bare Cu(111), ordered monolayer of the phosphonic acid C18H39O3P (R-PO(OH)2 → RPO3* + H2, R = octadecyl), 5.21 molecules per nm², 2 per cell by r²SCAN+rVV10 on rev-vdW-DF2 geometries (remark: not checked against measurements) => substrate workfunction (WF) before SAM deposition 4.95 eV
unmodified TiN (100) surface, ordered monolayer of the phosphonic acid C4H11O3P (R-PO(OH)2 → RPO3H* + ½ H2, R = butyl), 1-molecule cell, 3.74 molecules/nm² by optB88-vdW on rev-vdW-DF2 geometries (remark: not checked against measurements; noisy by about 0.05 eV) => substrate workfunction (WF) before SAM deposition 3.20 eV
clean Ta(110) single-crystal surface, ordered monolayer of the carboxylic acid C19H38O2 (R-COOH → RCOO* + ½ H2, R = octadecyl), 2-molecule cell, 3.72 molecules/nm² by BEEF-vdW on rev-vdW-DF2 geometries (remark: not checked against measurements) => substrate workfunction (WF) before SAM deposition 5.01 eV
clean W(110) single-crystal surface, ordered monolayer of the thiol C7H8S (R-SH → RS* + ½ H2, R = benzyl), 1-molecule cell, 3.54 molecules/nm² by optB88-vdW on rev-vdW-DF2 geometries (remark: not checked against measurements; noisy by about 0.05 eV) => substrate workfunction (WF) before SAM deposition 5.06 eV
clean Ag(111) single-crystal surface, ordered monolayer of the thiol C6H6S (R-SH → RS* + ½ H2, R = phenyl), 1-molecule cell, 3.47 molecules/nm² by r²SCAN+rVV10 on rev-vdW-DF2 geometries (remark: not checked against measurements) => substrate workfunction (WF) before SAM deposition 4.56 eV
clean Mo(110) single-crystal surface, ordered monolayer of the phosphonic acid C10H6F17O3P (R-PO(OH)2 → RPO3H* + ½ H2, R = 1H,1H,2H,2H-perfluorodecyl), 1-molecule cell, 2.86 molecules/nm² by optB88-vdW on rev-vdW-DF2 geometries (remark: not checked against measurements; noisy by about 0.05 eV) => substrate workfunction (WF) before SAM deposition 4.84 eV
clean Co(0001) single-crystal surface, ordered monolayer of the thiol C11H24OS (R-SH → RS* + ½ H2, R = 11-hydroxyundecyl), 1-molecule cell, 3.81 molecules/nm² by optB88-vdW on rev-vdW-DF2 geometries (remark: not checked against measurements; noisy by about 0.05 eV) => substrate workfunction (WF) before SAM deposition 5.23 eV
clean Pt(111) single-crystal surface, ordered monolayer of the thiol C11H24S (R-SH → RS* + ½ H2, R = undecyl), 1-molecule cell, 3.75 molecules/nm² by optB88-vdW on rev-vdW-DF2 geometries (remark: not checked against measurements; noisy by about 0.05 eV) => substrate workfunction (WF) before SAM deposition 5.98 eV